SrSnF4 (P4/nmm): theory against experiment

Lattice constant a: calculated: rev-vdW-DF2 4.314 Å | measured: 4.175 Å (tetragonal)
Lattice constant c: calculated: rev-vdW-DF2 10.27 Å | measured: 11.448 Å (tetragonal)